Simulation summary

Q: What does BLYP give for Heusler TaRu₂Al (Fm3̄m, cubic)?
A: The cell volume per atom is 15 Å³/atom.

Task: estimate the MACE-MPA-0 (machine-learned potential) result for YLuH4 (P4/nmm) (2 + 2 superlattice).
Answer: cell volume per atom 11 Å³/atom

Task: estimate the r²SCAN+rVV10 result for LuC₈ (P6/mmm, hexagonal).
Answer: cell volume per atom 10 Å³/atom

Q: What does BEEF-vdW give for Li₄SrP₂ (R3̄m, rhombohedral)?
A: The cell volume per atom is 18 Å³/atom.